First-principles data

compound & case & theory & remark & time to peak potential energy [fs] & PKA displacement at the potential energy maximum [angstrom] & shortest N-N interatomic distance in the supercell during the trajectory [angstrom] & minimum N–O distance reached in the cell [angstrom] & minimum N–Si distance reached in the cell [angstrom] & shortest O-O interatomic distance in the supercell during the trajectory [angstrom] \\
\hline
Si2N2O (disilicon dinitride oxide) & O primary knock-on atom (PKA), sinoite (c < b < a), bonded to 2 Si, 200-atom model, 0 K, kick ~3° from [001], 79° from aiming at a bonded neighbour, trajectory line 0.2 Å from the O atom 4.8 Å ahead, 17.2 eV knock-on, one trajectory & r2SCAN molecular dynamics & may be off, as a trajectory didn't conserve energy well & 90.0 & 4.39 & 2.50 & 2.07 & 1.61 & 1.27 \\